Simulation summary

Q: What does r2SCAN give for Mn2S3 (C2/m)?
A: The nearest neighbours (Mn–S) is 2.37 Å.

Q: What does r2SCAN give for Sc3AgS (Pnma, orthorhombic)?
A: The colour CIELAB (L*) is 71, the colour CIELAB (a*) is 4, the colour CIELAB (b*) is 7 and the colour CIELAB (C*) is 8.